First-principles data

Task: estimate the PET-MAD-S 1.6 (machine-learned potential) result for the (11-20) surface of Ag3Cu2Al3 in R3m (4.2 Å film).
Answer: γ_surf 1.19 J m-2